First-principles data

r2SCAN on r2SCAN+rVV10 geometries predicts that a Cl atom (in Cl2Si; bonded to Si) of the adsorbed product of the step SiCl3* → SiCl2* + Cl* (earlier: Si2Cl6 dissociates at its bond to SiCl3; SiCl3 = trichlorosilyl) on bare β-Si3N4(0001) (coverage 0.67 per nm²) (remark: the surface is metastable, as it has a lower form; the product may have lower forms) has a ground-state q_Bader(Cl) of -0.70 e, a final-state partial charge on Cl from Bader analysis, including the charge of the core hole of 0.02 e and a screening electrons gained by the adsorbate with the core hole (Bader count, which overstates charge transfer) of 0.22.

r2SCAN+rVV10 predicts that the reaction O-H* + B(OEt)3 → O-B(OEt)2* + EtOH (first ligand exchange) on hydroxylated α-Al2O3(0001), with 15.3 bridging OH per nm² (1.37 nm² cell) (remark: this method missed its lab check on barriers) has an activation energy from the adsorbed state of 0.59 eV, an energy of the transition state with respect to the infinitely separated reactants of -0.45 eV, a reverse barrier height measured from the adsorbed product state of 0.62 eV and an overall activation energy (maximum energy increase from any state to any later state, including desorption) of 0.85 eV.

ωB97M-V with measured sublimation enthalpies gives the reaction Pt(CH2CHCH2)2(g) + 1/2 O2(g) → Pt(s) + 2 CH2CCH2(g) + H2O(g) (remark: this method missed its lab check) a ΔH(298 K) of reaction of -1.27 eV.

harmonic transition-state theory on rev-vdW-DF2 gives the reaction Cu(dmap)2* → Cu(dmap)* + dmap* on Al/Cu-terminated θ-CuAl2(101) (dmap: 1-dimethylamino-2-propoxide) (remark: this method missed its lab check on barriers; a bond is so stretched that an adsorbate may be little more than its pieces; it probably has a faster way to split) a log10 kf(200 °C) in s⁻¹ of 9.9, a log10 kf(300 °C) in s⁻¹ of 10.3 and a log10 kf(400 °C) in s⁻¹ of 10.6.

HSE06 on r2SCAN geometries predicts that a hydroxyl's H at an O vacancy holding two H (charge +2) in amorphous multicomponent oxide with In, Ga and Zn cations in a mole ratio of 1:2:1 (remark: such values missed their lab check, which had only other elements; a learned potential made the glass; some sites include a lasting rearrangement of the glass) has a site-averaged ²H NMR quadrupolar coupling magnitude C_Q (8 sites) of 0.230 MHz, a ²H nuclear quadrupole coupling constant C_Q (absolute value, minimum over 8 sites) of 0.137 MHz, a maximum magnitude of the ²H quadrupolar coupling constant C_Q over 8 sites of 0.307 MHz and a 1σ variation over 8 sites in the unsigned ²H NMR quadrupolar coupling C_Q of 0.058 MHz.

RPBE//rev-vdW-DF2 gives the reaction TiCpCl3* → TiCpCl2* + Cl* on Si-terminated C54-TiSi2(111) precovered with 8.8 Cl per nm² (simulation cell of 1.36 nm² in the surface plane) (remark: the layer has a lower arrangement that the search missed; the surface itself rearranges; counts from the reactant's rearranged layer; the top may be too high, as its layer is in a higher form than the reactant's; the search may have missed a lower arrangement of the layer; may include a further rebuilding of the surface; no saddle, and the path may rise further) a top of the proposed energy profile, with the gas-phase reactant as the zero of energy of 3.36 eV.

B3LYP-D4/C-PCM gives the third transition state in the aqueous cleavage of the Si-O bond of Si(NH2)3-OSiH3 (a cluster model of silicon oxynitride) by two HF (3 further explicit waters, etchant at 1 mol/L, its parts already together, associative path; at this point: Si-F forms) a silicon–oxygen separation along the bond to the leaving group of 1.668 angstrom, an imag. freq. (abs. value) of 48 cm⁻¹, a bond-forming Si–F distance of 2.801 angstrom and a forming bond–leaving group bond angle of 77 degrees.

rev-vdW-DF2 predicts that Si3H8* → SiH3SiH2* + SiH3* on Si-terminated NbSi2(10-12) with 3.9 N(CH3)2 nm⁻² preadsorbed (simulation cell of 1.53 nm² in the surface plane) (remark: this method missed its lab check on clean surfaces' barriers; the surface itself rearranges; the layer rearranges into a higher form than its reference, and a lower one may exist; only an estimate, as no saddle converged; it binds differently on the clean surface; the clean surface's value is doubtful) has a difference in gas-referenced transition-state energy between the covered and clean surfaces (covered − clean) of 1.75 eV.

PBEsol ΔSCF on r2SCAN+rVV10 geometries predicts that a Cl atom (in Cl2HSi; bonded to Si; one of 2 alike) of reacted SiHCl3 (split into Cl2HSi (on P) and Cl (on In)) on clean InP(110) (at a coverage of 0.68/nm²) (remark: not checked against measurements; other products may be lower) has a Cl 2p3/2 binding energy shift relative to Cl bonded to Si in gas-phase SiHCl3 of -1.65 eV.

rev-vdW-DF2 gives the reaction RhCl(CO)2* → RhCl(CO)* + CO* on Si-terminated MnP-type RhSi(011) (axes b < a < c) precovered with 7.6 CH3 per nm² (simulation cell of 1.58 nm² in the surface plane) (remark: this method missed its lab check on clean surfaces' barriers; the surface itself rearranges; the layer rearranges into a higher form than its reference, and a lower one may exist; the search may have missed a lower arrangement of the layer; the barrier may be far too high, as the top wasn't joined to the reactant; no saddle, as the path falls straight to the products) a top of the proposed energy profile, referenced to the adsorbed reactant of 0.44 eV.

r2SCAN predicts that an extra Sb atom in amorphous Zr41Si11N48 (relaxed from the largest voids, mean over sites) (remark: a learned potential made the glass) has an electrons lost by Sb at the lowest-barrier hop's transition state (Bader analysis) of -0.72 e, a Bader volume of Sb at the saddle point of the lowest-barrier hop of 29.2 Å3, a local magnetic moment of Sb at the transition state of the lowest-barrier jump of 0 μB and a first-neighbor distance of Sb at the saddle of the hop with the lowest activation energy of 2.52 angstrom.

HSE06 ΔSCF on r2SCAN geometries gives a magnesium dopant on a hafnium site next to a magnesium dopant on a hafnium site in baddeleyite-type HfO2 (charge -2, atom: Mg with 7 O at 2.02 to 2.33 Å, part of the defect) (remark: such values missed their lab check, which had only other elements; the frozen core may make Mg's shifts 10 to 20% too large) a ΔEB(Mg 2p) relative to Mg_Hf (q = -2) of 0.30 eV.

r2SCAN ΔSCF on r2SCAN+rVV10 geometries predicts that a C atom (bonded to H and 2 C; C-C 1.37 to 1.46 Å) of intact adsorbed Pt(MeCp)Me3 on bare, distorted (100) surface of cubic TaN (at a coverage of 0.65/nm²) (remark: not checked against measurements; the thin slab distorts; the surface is metastable, as it has a lower form; partly dissociated, with a bond stretched by over 18%; the slab is probably too thin, so it may be 0.4 eV off) has a core-level C 1s binding-energy shift (relative to C bonded to H, 2 C and Pt in gaseous Pt(MeCp)Me3, 1.43, 1.43 and 2.33 Å from its heavy neighbours, after adding the adsorbate-free surface's work function) of -2.36 eV, an initial-state part of the C 1s shift (relative to C bonded to H, 2 C and Pt in gaseous Pt(MeCp)Me3, 1.43, 1.43 and 2.33 Å from its heavy neighbours, after adding the adsorbate-free surface's work function) of -0.51 eV and a final-state (screening) part of the C 1s shift (relative to C bonded to H, 2 C and Pt in gaseous Pt(MeCp)Me3, 1.43, 1.43 and 2.33 Å from its heavy neighbours, after adding the adsorbate-free surface's work function) of -1.85 eV.

optB88-vdW on rev-vdW-DF2 geometries predicts that an ordered monolayer of the phosphonic acid C6H2F5O3P (R-PO(OH)2 → RPO3H* + ½ H2, R = pentafluorophenyl) on clean Rh(111) (2.68 molecules/nm², 1 per cell) (remark: not checked against measurements) has a SAM formation energy per molecule vs the unfunctionalized surface and gas-phase precursor (negative if exothermic) of -1.94 eV.

r2SCAN+rVV10 gives adsorbed ruthenocene on an adsorbate-free ZrN(100) surface (adsorbed as the whole molecule, 0.73 per square nanometre) (remark: partly dissociated, with a bond stretched by over 18%) an E_def,surf of 1.80 eV, an adsorbate preparation energy of 6.55 eV, an interaction energy of adsorbate and substrate frozen in their adsorbed geometries of -10.43 eV and a nonlocal dispersion contribution to the adsorption energy of -0.87 eV.

DD-PBE0 on HSE06 geometries gives N on B's site next to a vacancy of B in h-BN (space group P63/mmc) (at the measured lattice, charge +1, spin 1, about C2v symmetry, nucleus: B with 3 N at 1.43 to 1.46 Å, 2.37 Å from the atom with the most spin, mean of 2 alike) a ¹¹B Fermi contact term A_iso of -0.65 MHz, a ¹¹B anisotropic hyperfine constant b (A∥ = a + 2b) of 1.06 MHz, a ¹¹B nuclear quadrupole coupling eQV_zz/h of 3.46 MHz and an integrated spin magnetization in the atom's Voronoi volume of 0.040 electrons.

rev-vdW-DF2 gives the band of the Hf-O stretch of O bonded to Ge and Hf (mixed with the Ge-O stretch of O bonded to Ge and Hf; one mode per cell) at the reacting site after the step Ge-O-H* + HfCl4 → Ge-O-HfCl3* + HCl (earlier: GeCl4 binds at O-H and loses Cl as HCl, then H2O replaces the grafted group's Cl with OH, releasing HCl (three times)) on α-cristobalite SiO2(101) with a single-silanol density of 4.9 nm⁻² (lateral cell size 1.6 nm²) (remark: such values missed their lab check in r2SCAN+rVV10; the product may have lower forms) a vibrational frequency in the harmonic approximation of 531 cm⁻¹.

r2SCAN+rVV10//rev-vdW-DF2 gives the reaction Al(CH3)2Cl* → Al(CH3)2* + Cl* on Al-terminated Al3Ta(110) precovered with 17.2 Al per nm² (1.4 nm² cell) (remark: the same calculation in rev-vdW-DF2 missed its lab check on clean surfaces' barriers) an ETS − EIS, with the adsorbed reactant as initial state of 0.22 eV, a reverse barrier height, Eb,rev, from products at infinite separation on the surface of 0.45 eV and an apparent activation barrier, referenced to the gas-phase reactant of -0.69 eV.

ωB97M-V/SMD//B3LYP-D4 gives the intermediate in the aqueous cleavage of the Ta-O bond of TaO(OH)2-OTaO(OH)2 (a cluster model of Ta2O5) by F⁻ (2 further explicit waters, etchant at 1 mol/L, a path on which the metal first binds the new group; at this point: with the bond whole and a new group other than water on the metal) a WBI of the Ta–O bond to the leaving group of 0.85, an IAO-derived charge of the tantalum center of 1.92 e, an intrinsic atomic orbital (IAO) charge of the departing oxygen of -0.85 e and a bond order (Wiberg) of the new Ta–F linkage of 0.59.

rev-vdW-DF2 predicts that Pd substituting for one Ru atom 0.8 Å beneath the stepped Ru(10-15) surface (remark: this method missed its lab check on pure metals) has a substitution energy E_sub (Pd on the Ru site, elemental solid reference states) of -0.12 eV and a seg. energy (ref. like site at depth 3.9 Å, negative favors this site) of -0.60 eV.

r2SCAN+rVV10 gives Sb2Te3 (space group R-3m) (tetradymite structure, in shear on (0001) along [2-1-10], other stresses relaxed) a Cauchy shear stress at 5.7% shear strain of 0.56 GPa, a Cauchy shear stress at 6.1% shear strain of 0.54 GPa and a Cauchy shear stress at 7% shear strain of 0.47 GPa.

r2SCAN gives a magnesium dopant on a gallium site next to a magnesium dopant on a gallium site in wurtzite GaN (space group P6_3mc) (ground-state configuration in each charge state) (remark: the pair may not be bound; not checked against measurements) a charge-state -2 relaxation volume, Fermi level pinned to the valence band edge of 6.4 Å3, a relaxation volume in charge state -2 with the Fermi level at the conduction band minimum of -5.1 Å3, a dE_f/dε_∥ ((001) biaxial strain, tension positive, charge state -2, EF = E_VBM) of -90 meV/%, a strain derivative of the defect formation energy for uniaxial stress along [100] (tensile strain positive), charge state -2, EF at the VBM, minimum over defect orientations of -31 meV/% and a max ∂E_form/∂ε for [100] uniaxial stress, tension positive, maximum taken over orientations, charge state q = -2, εF = VBM of -29 meV/%.

r2SCAN with half a core hole gives an O atom (neighbours Ga at 1.81 Å (which has 4 O), Ga at 1.84 Å (4 O), Ga at 2.06 Å (6 O)) in In-Ga-O in the amorphous phase (In:Ga at. ratio 1:5) (undefected host, quenched structure no. 3, broadening width 1 eV, energies corrected to reproduce the experimental peak in ZnO) (remark: such values missed their lab check; a learned potential made the glass) an O K-edge absorption onset at a cross section of 0.25 Mb of 532.84 eV, a center of gravity of the O K-edge absorption from 528 to 548 eV of 539.43 eV, an energy of the 1st of 2 peaks in the oxygen K-edge X-ray absorption spectrum of 535.8 eV and an O K-edge photoabsorption peak location (no. 2 of 2) of 539.3 eV.

G0W0@ωB97X-D3(BJ)//ωB97X-D3(BJ) predicts that gaseous SeOBr2 (name: dibromooxoselenium) (remark: not checked against measurements) has an electron binding energy of occupied level 10, numbered downward from the highest with degenerate levels taken together of 21.3 eV, an electron binding energy of occupied level 11, numbered downward from the highest with degenerate levels taken together of 24.7 eV, an electron binding energy of occupied level 12, numbered downward from the highest with degenerate levels taken together of 25.7 eV and an electron binding energy of occupied level 13, numbered downward from the highest with degenerate levels taken together of 31.4 eV.

RPBE gives an ordered alloy with niobium at a site fraction x = 1/8 on the titanium sublattice of TiN (space group Fm-3m) (neutral Ti7NbN8 cell of symmetry Fm-3m) a lattice constant a_avg expressed for the parent unit cell of 4.297 angstrom.

PBEsol ΔSCF on r2SCAN+rVV10 geometries predicts that a surface Cu atom (bonded to 9 Cu, and to C of the adsorbate; 0.2 Å above the adsorbate-free surface's top heavy atom; one of 2 alike) beside intact adsorbed RuCpEt(CO)2 on clean Cu(111) (at a coverage of 1.14/nm²) (remark: its lab check passed, but had no case like this) has an EB(Cu 2p3/2) (EF = 0, calibrated to one experimental line) of 933.24 eV and a Cu 2p3/2 CLS relative to the substrate component of 0.42 eV.

TASK predicts that interstitial H near the interfaces of the Si(001)/SiO2/ZrO2 stack (depth 2.4 Å in the amorphous ZrO2, from interface 2 (the first interface between SiO2 and ZrO2), 1 O neighbours in charge state +1, 2 Zr in charge state -1) (remark: one site in one model; shallow levels aren't counted) has a stable defect charge at EF − EV = 0, with EV that of Si of 1 e and a stable defect charge at the n-type limit of the Si gap (EF = E_CBM) of -1 e.

harmonic transition-state theory on r2SCAN+rVV10//rev-vdW-DF2 predicts that the reaction Mo(CH2CHCH2)Cp(CO)2* → Mo(CH2CHCH2)Cp(CO)* + CO* on Mo(321) precovered with 1.8 (Cp) per nm² (simulation cell of 1.67 nm² in the surface plane) (remark: the same calculation in rev-vdW-DF2 missed its lab check on clean surfaces' barriers; an adsorbate's ring lies on the surface, and has nearly left its metal; it may split as it lands; may be too fast, as any rise to the separated fragments isn't counted) has a log10 kf(200 °C) in s⁻¹ of 8.2, a log10 kf(300 °C) in s⁻¹ of 9.1 and a log10 kf(400 °C) in s⁻¹ of 9.8.

r2SCAN+rVV10 predicts that one Ar atom in Y2O3 glass (at one cell's bottleneck, in a ring of 5 Y and 5 O atoms, centred 1.91 Å from the nearest atom of the undisturbed glass, closest contact Ar to O 2.38 Å) (remark: not checked against measurements; a learned potential made the glass; bonds of the glass change) has an overall permeation barrier along the optimal minimum-energy path (MEP) through the glass, referenced to the isolated gas species of 3.02 eV, an ETS − E_min for diffusion (TS: highest point of the easiest path through the glass, min: lowest-energy site) of 2.64 eV and a ΔE_ZPE for the barrier to permeation of 0.03 eV.

r2SCAN + T-matrix and Boltzmann transport gives Zr on Zn's site in ZnInGaO4 (space group R3m) (ordered model, charge +2, no free-carrier scattering, 1e20 defects/cm³) (remark: this method missed its lab check on dopants that give free carriers; the defect's scattering is probably a little low; the real, disordered material conducts heat much less well) a c-axis lattice thermal conductivity κL at 300 K of 15.8 W/mK.

PBE0-D3(BJ)//ωB97X-D3(BJ) predicts that the homogeneous gas-phase protolytic reaction between Ga(CH3)3 and HBr producing Ga(CH3)2Br and CH4 has a H(products) − H(reactants) at 298 K of -162.8 kJ/mol.

RPBE-D3//r2SCAN+rVV10 gives Pt(MeCp)Me3 adsorbed on Ge(100)-(2×1), with one OH and one H on each dimer, and every OH on the same side of the row (adsorbed as the whole molecule, 0.78 per square nanometre) (remark: not checked against measurements) an E_ads (negative for stable adsorption) of -0.64 eV.